First-principles data

formula, method, remark, activation barrier from the adsorbed reactant [eV]
CH2CH(CH2)NH2(a) → CH2CH(CH2)NH(a) + H(a) on the Al-terminated (100) face of NiAl, rev-vdW-DF2, this method missed its lab check, 1.23